DFT results

[PBEsol+D3(BJ)] Mg2ZnO3 (space group P-3m1), -0.5% uniaxial strain along [0001] (remark: without LO-TO splitting): highest phonon wavenumber at q = 0 (without LO–TO splitting) = 629 1/cm
[GFN1-xTB (tight binding)] Bi3SbTe6 (space group R-3m): min. optical phonon freq. at Γ (imag. as negative) = 22.41 1/cm
[PET-OMat-S (machine-learned potential)] PbCdTe2 (space group P3m1): mean atomic volume = 42 Å³ per atom
[r²SCAN] ordered In0.5Al0.5N (space group P4/mmm): bulk elastic modulus = 221 GPa
[PBE+U] Li2CoCrO4 (space group Imma): mean atomic volume = 9 Å³ per atom
[HSE06@PBE] KNbO3 (space group Amm2), +2% biaxial strain in the (100) plane: calculated minimum direct band gap = 5.028 eV
[GGA-PBE] RbAgAu6S4 (space group Cm), +1% uniaxial strain along [010]: mean atomic volume = 28 Å³ per atom
[HSE] Sn2GeSi (space group P3m1), +1.5% biaxial strain in the (0001) plane: calculated band gap = 0.0 eV
[MACE-MPA-0 (machine-learned potential)] Ti8Al2C3N3 (space group P-3m1): min. optical phonon freq. at Γ (imag. as negative) = 61.05 1/cm
[SevenNet-l3i5 (machine-learned potential)] RbKRhF6 (space group F-43m), -0.75% uniaxial strain along [001]: mean atomic volume = 18 Å³ per atom
[GGA-PBEsol] SnSi3 (space group R3), on the lattice of GeSi3: mean distance to the closest neighbouring atom = 2.331 Å, average nearest-neighbor distance at the 4-coordinate Sn site = 2.514 Å
[GGA-PBEsol] OsAl2 (space group I4/mmm): calculated band gap = 0.3 eV
[PBE+D3(BJ)] Bi2In2Se3Te3 (space group Cm): mean atomic volume = 30 Å³ per atom
[GW (G0W0@PBE)] SnSiO4 (space group Cmmm), +4.5% shear strain between [010] and [100]: calculated band gap = 4.2 eV
[RPBE] ZrNBr, two-dimensional crystal, +1% biaxial strain in its plane: direction-averaged hole mass mh (harmonic mean) = 2.024 m0, strain energy Es = 1.999 meV atom⁻¹, mean normal membrane stress (tension positive) = 1.766 N/m
[GGA-PBEsol] CsLiAu2Cl6 (space group I-4m2), at 4.5 GPa: mean atomic volume = 24 Å³ per atom